DFT results

Compound & Symmetry & Case & Functional & Remark & Incompressibility [GPa] \\
\hline
MgHg4Se2Te3 & No. 119 & - & PBEsol & - & 44 \\
Zr3Ge2SiN8 & No. 160 & - & SevenNet-0 (machine-learned potential) & - & 208 \\
Fe7InAl4 & No. 164 & - & MACE-MPA-0 (machine-learned potential) & - & 146 \\
Ba6Mo2N6O & No. 148 & - & PBEsol & - & 56 \\
Fe3Cu & Pm-3m & - & BEEF-vdW & doubtful & 146 \\
La2AsTe & No. 194 & - & r²SCAN & - & 63 \\
BeZnSiGeAs4 & No. 1 & - & SevenNet-0+D3(BJ) (machine-learned potential) & - & 65 \\
Sc2PSe & No. 59 & on the lattice of Sc2AsSe & r²SCAN & - & 77 \\
Ta2FeCo2 & Immm & - & EAM (force field) & doubtful: it relaxed to a cell whose proportions differ from the given one's by over 8% & 232 \\
Zr6PdGa & No. 200 & - & MACE-MPA-0 (machine-learned potential) & - & 103 \\
YSc2P3 & No. 139 & - & PBEsol & - & 98 \\
K5PtAgO2 & No. 123 & - & MACE-MPA-0 (machine-learned potential) & - & 18 \\